Simulation summary

r2SCAN+rVV10 on rescaled rev-vdW-DF2 geometries run on oxygen diffusion from below toward the Ru(101̄0) surface, θ_O = 10.1 nm⁻² (7 atoms/cell), least-bound atom, IS: lowest minimum at depth 2.15–4.3 Å, FS: lowest subsurface minimum at depth ≤ 2.15 Å, rest of the adlayer still adsorbed (remark: not checked against measurements; metastable, as a structure with another adatom moved lies lower; the saddle leads to a state with another adatom moved; not the effective barrier, as the route passes a lower minimum that would trap the atom) finished: energy of the saddle point relative to the starting site, without zero-point energy = 1.43 eV
rev-vdW-DF2 run on hydroxylated monoclinic HfO₂(001) (bridging OH density 7.6 nm⁻²), band of the antisymmetric Hf-O stretch of O bonded to three Hf (the 3rd highest in wavenumber of 3 such; one mode per cell) at the reacting site after the step O-H* + O-HfCl3* → (O)2HfCl2* + HCl (earlier: HfCl4 binds at O-H and loses Cl as HCl; one surface proton had also moved), 1.1 nm² supercell (remark: not checked against measurements; the product may have lower forms; less sure, as it couples to atoms that were held) finished: integrated IR absorption intensity per cell, polarised along the surface normal = 0.1 km/mol
r2SCAN meta-GGA run on P substituting for Si, plus added H, near the SiO₂/Si(001) interface in structural model 3, 0.3 Å from interface 1 on the Si side (remark: one site in one model; shallow levels aren't counted; the passivant doesn't stay bonded at the defect) finished: charge state of lowest formation energy over the whole Si band gap = 0.00 e
PBE0-D3(BJ) on r2SCAN+rVV10 geometries run on amorphous WO3, reaction W-O + HCl → W-Cl + H-O of one molecule with one W-O bond, at one 1.93 Å bond picked as typical, with the attacked W bonded to 6 O, and the leaving O to 2 W at an angle of 109° to the bond (remark: barely checked against measurements; a learned potential made the glass; its cells are open ones, with large voids; probably about 0.2 eV too low, to judge by coupled cluster on molecules; the search is unsure in glasses with a metal; the attacked bond doesn't fully break) finished: ETS (vs. free gas + empty glass) = 0.67 eV, energy barrier relative to the most stable pre-reaction complex at the bond = 1.14 eV